First-principles data

## F6RuTl (space group R-3m)
DFT-PBEsol results
formation enthalpy: -1.83 eV per atom

## Al2C3Hf8N3 (space group P-3m1), neutral nitrogen-on-carbon antisite (site 1 of 2), 48-atom simulation cell
DFT-r2SCAN results
density of states within about 0.4 eV of the Fermi energy: 0.256 states/eV per atom

## CrNb5 (space group Cmmm)
v2-sregTM results
density of states within about 0.4 eV of the Fermi energy: 1.256 states/eV per atom

## KNaAl2Ge2 (space group P4mm), Si substituting for Ge (site 2 of 2), 6.25% Si
DFT-r2SCAN results
calculated gap between the highest occupied and lowest unoccupied levels: 0.000 eV